Task: estimate the EAM (force field) result for the (11-20) surface of CoNi3 (R-3m) (4.9 Å film).
Answer: specific surface energy 2.11 J m⁻²

Q: What does DFT (LDA) give for intermetallic Rh3Al (100) (I4/mmm) (film 5.7 angstroms in thickness) (remark: doubtful: it includes the strain energy of another functional's geometry)?
A: The specific surface energy is 2.84 J m⁻².

Q: What does DFT-PBEsol give for a (100)-oriented surface of scandium aluminum germanide ScAlGe (C2/m) (film 16.4 angstroms in thickness)?
A: The specific surface energy is 1.13 J m⁻².

Task: estimate the vdW-DF-cx result for the (11-20) surface of Ag3Cu (R-3m) (7.0 Å film) (remark: doubtful: it includes the strain energy of another functional's geometry).
Answer: specific surface energy 1.49 J m⁻²

Q: What does hybrid DFT (HSE06) give for intermetallic U2Ir2In (100) (P4/mbm) (film 11.4 angstroms in thickness) (remark: doubtful: it includes the strain energy of another functional's geometry)?
A: The specific surface energy is 1.60 J m⁻².

Q: What does MACE-MPA-0 (machine-learned potential) give for a (10-10)-oriented surface of cobalt nickel arsenide CoNiAs (P-62m) (film 15.6 angstroms in thickness)?
A: The specific surface energy is 1.28 J m⁻².

Task: estimate the DFT (r2SCAN) result for K2NiF4-type Sr2TiO4 (100) (film 5.8 angstroms in thickness).
Answer: specific surface energy 1.23 J m⁻²

Q: What does CHGNet 0.3.0 (machine-learned potential) give for Ba2Fe2OSe2F2 (100) (I4/mmm) (film 4.1 angstroms in thickness)?
A: The specific surface energy is 0.36 J m⁻².

Task: estimate the PET-OMat-S (machine-learned potential) result for the (100) surface of GdCuGa3 (I4mm) (8.2 Å film).
Answer: specific surface energy 1.04 J m⁻²

Q: What does PET-OMat-S (machine-learned potential) give for intermetallic WCr (110) (Pm-3m) (film 10.6 angstroms in thickness)?
A: The specific surface energy is 3.22 J m⁻².

Q: What does DFT (r2SCAN) give for intermetallic ZrCoPt2 (100) (I4/mmm) (film 7.8 angstroms in thickness)?
A: The specific surface energy is 2.34 J m⁻².

Q: What does hybrid DFT (HSE06) give for a (001)-oriented surface of cerium silver silicide CeAgSi2 (Cmcm) (film 8.3 angstroms in thickness) (remark: doubtful: it includes the strain energy of another functional's geometry)?
A: The specific surface energy is 1.20 J m⁻².

Task: estimate the hybrid DFT (HSE06) result for intermetallic Mg3ZrCu4 (10-10) (R-3m) (film 5.1 angstroms in thickness) (remark: doubtful: it includes the strain energy of another functional's geometry).
Answer: specific surface energy 1.22 J m⁻²

Q: What does TM give for a (11-20)-oriented surface of hafnium zirconium niobium nitride HfZr2NbN4 (R3m) (film 7.9 angstroms in thickness) (remark: doubtful: it includes the strain energy of another functional's geometry)?
A: The specific surface energy is 2.94 J m⁻².

Task: estimate the hybrid DFT (HSE06) result for intermetallic Nb2CoNi3 (10-10) (P63/mmc) (film 12.3 angstroms in thickness) (remark: doubtful: it includes the strain energy of another functional's geometry).
Answer: specific surface energy 2.36 J m⁻²

Q: What does PET-OMAD-S (machine-learned potential) give for the (010) surface of GaAlAsSb (Pmc21) (21.6 Å film)?
A: The specific surface energy is 0.47 J m⁻².

Q: What does DFT-PBEsol give for intermetallic HfMn2 (10-10) (P63/mmc) (film 12.6 angstroms in thickness)?
A: The specific surface energy is 2.87 J m⁻².

Q: What does DFT-PBEsol give for the (10-10) surface of LaAu2AgAl2 (P-3m1) (11.5 Å film)?
A: The specific surface energy is 1.43 J m⁻².

Task: estimate the AM05 result for the (10-10) surface of Rh2Ga2Ge (P-3m1) (14.3 Å film) (remark: doubtful: it includes the strain energy of another functional's geometry).
Answer: specific surface energy 1.65 J m⁻²

Q: What does SevenNet-l3i5 (machine-learned potential) give for a (11-20)-oriented surface of magnesium titanium oxide MgTi3O6 (R-3) (film 10.3 angstroms in thickness)?
A: The specific surface energy is 1.11 J m⁻².

Q: What does hybrid DFT (HSE06) give for a (100)-oriented surface of strontium magnesium indium germanide SrMg2InGe (I4mm) (film 4.5 angstroms in thickness) (remark: doubtful: it includes the strain energy of another functional's geometry)?
A: The specific surface energy is 0.80 J m⁻².

Task: estimate the DFT-PBEsol result for intermetallic CaPtPdGa2 (100) (P4/nmm) (film 4.1 angstroms in thickness).
Answer: specific surface energy 1.12 J m⁻²

Q: What does HISS give for the (11-20) surface of PtAg3 (R-3m) (7.0 Å film) (remark: doubtful: it includes the strain energy of another functional's geometry)?
A: The specific surface energy is 1.16 J m⁻².

Q: What does HSE12s give for intermetallic CoAg2Cu3 (11-20) (P-3m1) (film 8.0 angstroms in thickness) (remark: doubtful: it includes the strain energy of another functional's geometry)?
A: The specific surface energy is 1.02 J m⁻².

Q: What does WC give for the (110) surface of FeNi2 (I4/mmm) (7.0 Å film) (remark: doubtful: it includes the strain energy of another functional's geometry)?
A: The specific surface energy is 2.90 J m⁻².

Q: What does PET-OMat-S (machine-learned potential) give for a (110)-oriented surface of zinc telluride ZnTe (film 17.1 angstroms in thickness)?
A: The specific surface energy is 0.23 J m⁻².
Experimentally, it has a surface energy of 0.56 J/m² ((110) face, fracture energy, fracture experiments).

Q: What does optB86b-vdW give for L12 Fe3Ni (111) (film 8.0 angstroms in thickness) (remark: doubtful: it includes the strain energy of another functional's geometry)?
A: The specific surface energy is 2.60 J m⁻².

Q: What does WC give for Zn2GeTe4 (101) (I-42m) (film 16.0 angstroms in thickness) (remark: doubtful: it includes the strain energy of another functional's geometry)?
A: The specific surface energy is 0.33 J m⁻².

Task: estimate the DFT (r2SCAN) result for the (100) surface of NaCd2InS4 (I-42m) (6.0 Å film).
Answer: specific surface energy 0.59 J m⁻²

Q: What does r²SCAN+D3(BJ)-ATM give for CsSbF4 (100) (C2) (film 7.5 angstroms in thickness)?
A: The specific surface energy is 0.17 J m⁻².

Task: estimate the DFT (r2SCAN) result for a (010)-oriented surface of calcium yttrium selenide CaY5Se6 (C2/m) (film 12.1 angstroms in thickness).
Answer: specific surface energy 0.98 J m⁻²

Task: estimate the hybrid DFT (HSE06) result for the (100) surface of InGa4Sb5 (Imm2) (6.6 Å film) (remark: doubtful: it includes the strain energy of another functional's geometry).
Answer: specific surface energy 0.53 J m⁻²